According to r2SCAN+rVV10, AsH3 adsorbate on the (0001) surface of α-quartz SiO2 with a geminal silanol coverage of 9.7 per nm² (intact molecule, surface coverage 0.70 nm^-2) has a shortest nonbonded distance from adsorbate As to surface Si of 3.88 Å and a largest change in As-H bond length on adsorption of -0.001 Å.